With SCAN, we obtain for ZrTa2C3 (P-3m1) an electronic density of states near the Fermi level (within about 0.2 eV) of 0.272 states/eV per atom.
With DFT-PBEsol, we obtain for an ultrathin sheet of CrSeTe (P3m1) (3 ML) an electronic density of states near the Fermi level (within about 0.2 eV) of 0.532 states/eV per atom, a spin polarisation near the Fermi level of 63.51 % and a highest spin moment of any atom of 2.463 Bohr magnetons.
Calculations on the (110) surface of TaWO4 (I41md) (4.9 Å film) with DFT-PBE yield an electronic density of states near the Fermi level (within about 0.2 eV) of 0.371 states/eV per atom.
With DFT-PBEsol, we obtain for Ta₂NbGe₄Si₂(001) (C222) (13.4 Å slab) an electronic density of states near the Fermi level (within about 0.2 eV) of 0.682 states/eV per atom.
With DFT-PBE, we obtain for Zr₂TiN₃(10-10) (P-3m1) (10.9 Å slab) an electronic density of states near the Fermi level (within about 0.2 eV) of 0.415 states/eV per atom.
With DFT-PBEsol, we obtain for a (11-20) slab of HfSe (thickness ≈ 9 Å) an electronic density of states near the Fermi level (within about 0.2 eV) of 0.634 states/eV per atom.
With WC, we obtain for rock-salt TiC an electronic density of states near the Fermi level (within about 0.2 eV) of 0.153 states/eV per atom and a mean Fermi speed of 5.577 10⁵ m/s.
Calculations on a (100) slab of SiO₂ (approximately 13 Å thick, with Se on the outermost O sites) with PBEsol+D3(BJ) (remark: doubtful) yield an electronic density of states near the Fermi level (within about 0.2 eV) of 0.060 states/eV per atom.